Simulation summary

At the r²SCAN, Reuss's bound at 300 K level, Tm2SrO4 (Pnma, no. 62) shows a r2SCAN Reuss-averaged bulk modulus at room temperature of 129.0 GPa.
According to a model fitted to full electron-phonon transport (PBEsol, on bands fitted to HSE06's), BeMgSe2 (Pna2_1, no. 33) (carriers: electrons) has an optimized power factor S²σ for electron doping (directional mean, model calibrated on full matrix elements) of 4.8 μW/(cm K²).
At the HSE level, Zn2HgSe3 (Cc, no. 9) shows a largest principal value of the lattice thermal conductivity tensor at room temperature (HSE06, phonon BTE) of 2.49 W/m·K.
At the r²SCAN with the gap of HSE06, with independent particles level, double perovskite TaLuBa2O6 shows a largest principal refractive index at 633 nm of 2.06.
At the r²SCAN+U level, MgTi2O10P2 (P2_1/c, no. 14) shows a bulk modulus B0 of 113 GPa.
According to Boltzmann equation in r²SCAN, with Ca's mass set to 112.4, CaAl2O4 (Fd-3m) (temperature: 300, mass of: Ca, mass: 112.4) has a relative coherence contribution to the lattice thermal conductivity at room temperature (BTE, r2SCAN, one element's mass changed) of 13.00 %, a four-phonon contribution to the total scattering rate of heat-carrying phonons at room temperature with one element's mass modified (BTE, r2SCAN) of 3.0 %, a mean free path above which phonons carry half of the heat at room temperature (Boltzmann transport equation, r²SCAN, altered mass for one element) of 27.6 nm, a κL along a at room temperature (BTE, r2SCAN, one element's mass modified) of 6.50 W/m·K, a b-axis lattice thermal conductivity at room temperature (BTE, r2SCAN) with the atomic mass of one element changed of 6.50 W/m·K and a r²SCAN Boltzmann transport lattice thermal conductivity κ_lat along c at room temperature with an artificial mass for one element of 6.50 W/m·K.
At the r²SCAN level, InY3O6 (Pnnm, no. 58) shows an elastic shear modulus of 70 GPa and an E of 185 GPa.
At the r²SCANh level, CdBaO2 (Pnma, no. 62) (remark: without LO-TO splitting) shows a highest phonon wavenumber at q = 0 (without LO–TO splitting) of 497 cm^-1.